Calculated properties

Formula & Case & Theory & Remark & Result \\
\hline
otherwise H-terminated Si(111) & band of the Si-Si stretch of SiH3 bonded to Si (mixed with the motion of the slab's own bonds; one mode per cell) at the reacting site after the step SiH4(g) → SiH3* + H* (at two neighbouring top atoms (bare Si and bare Si)), 1.2 nm² per periodic cell & r²SCAN+rVV10 & the product may have lower forms & wave number (harmonic) 458 1/cm; harmonic frequency with H replaced by D 447 1/cm \\
SiO2 (amorphous, surface OH: 4.1 nm⁻²) & band of the rock of CH3 bonded to N (mixed with the bend of OH bonded to Si; umbrella of CH3 bonded to Si; the higher in wavenumber of 2 such; 2 modes per cell) at the reacting site after the step O-H* + SiMe3(NMe2) → O-SiMe2(NMe2)* + CH4, 1.5 nm² per periodic cell & rev-vdW-DF2 & such values missed their lab check in r2SCAN+rVV10; one small patch, and a learned potential made the glass; the product may have lower forms & intensity-weighted average harmonic wavenumber 1242 1/cm \\